DFT results

## SrSnV2O8 (space group C2/c), electron carriers
HSE06 + spin-orbit coupling results
Seebeck coefficient at 900 K (doping 1e+18 per cm³): -791 μV/K
Seebeck coefficient at 900 K (doping 1e+19 per cm³): -592 μV/K
Seebeck coefficient at 900 K (doping 1e+20 per cm³): -394 μV/K
Seebeck coefficient at 900 K (doping 1e+21 per cm³): -192 μV/K

## ordered W0.75Mo0.25SeS (space group P3m1)
r2SCAN+rVV10 and r2SCAN results
elastic constant (C11): 225 GPa
elastic constant (C12): 51.0 GPa
elastic constant (C13): 10.8 GPa
elastic constant (C33): 48.4 GPa
elastic constant (C44): 15.7 GPa
elastic constant (C14): -0.1 GPa

## KTlO (space group C2/m)
DFT-r2SCAN results
static dielectric constant: 9.6

## Ba2CaUO6 (space group P21/c)
DFT-r2SCAN results
vibrational free energy (50 K): 48 meV/atom
vibrational free energy (100 K): 45 meV/atom
vibrational free energy (200 K): 31 meV/atom
vibrational free energy (298 K): 7 meV/atom
vibrational free energy (600 K): -105 meV/atom
vibrational free energy (1000 K): -311 meV/atom